Simulation summary

[HSE06] HfTa5Mo4 (101) surface in P4/mmm, d_slab = 9.5 Å: E_vac − E_F = 3.66 eV
[PBEsol] Ba2MgSeO6 in Fm-3m: V/N = 12.5 A^3/atom
[vdW-DF-cx] TaMn2Fe2Cd in C2 (remark: doubtful: it includes the strain energy of another functional's geometry): excess enthalpy over a mechanical mixture of F-43m TaFe4Cd and F-43m TaMn4Cd = 7.580 meV per atom
[r²SCAN] V3SiC in Cmcm, P substituting for C, 1 in 6: density of states within about 0.4 eV of the Fermi energy = 0.627 states/eV per atom
[PBEsol] MgRhSi2 in Cmcm: density of states within about 0.4 eV of the Fermi energy = 0.270 states/eV per atom
[r²SCAN] ordered Ga0.4Al0.6P0.5Sb0.5 in P1, neutral antimony vacancy defect (site 3 of 5), 40 atoms per supercell (remark: doubtful): total spin magnetic moment of the cell = 0.111 Bohr magnetons, maximum local spin moment = 0.027 Bohr magnetons
[PET-OMAD-S (machine-learned potential)] RbAgBr3 in I4/m, neutral bromine vacancy defect (4-fold site), relative to the pure elements, supercell of 30 atoms: E_form = 0.75 eV
[PBEsol] BaZn2Bi2 in I4/mmm: V/N = 27.4 A^3/atom
[r²SCAN] Y8SnSb3Te4 in R-3m: density of states within about 0.4 eV of the Fermi energy = 0.348 states/eV per atom
[HSE06] YZrZn in Cmcm, neutral native zirconium interstitial, relative to the pure elements, supercell of 36 atoms (remark: doubtful: it includes the strain energy of another functional's geometry): E_form = 3.33 eV
[r²SCAN] Mg8AuAl2 in Immm: unit-cell edge length a = 4.805 Å, lattice parameter b = 6.579 Å, c = 14.29 Å, mass per unit volume = 3.274 g cm⁻³, average nearest-neighbor distance = 2.822 Å, minimum atomic pair distance r_min = 2.678 Å
[r2SCAN+D3(BJ)-ATM] chalcopyrite ZnGeSb2 in I-42d, Te substituting for Sb, 1 in 16: substitution energy E_sub = 0.30 eV